| Crystal | Symmetry | Method | Theoretical E_gap [eV] |
|---|---|---|---|
| sodium yttrium chloride | Fm-3m | r2SCAN+rVV10 | 4.54 |
| Na3AlZrBr10 | R3m | HSE06 hybrid DFT | 3.97 |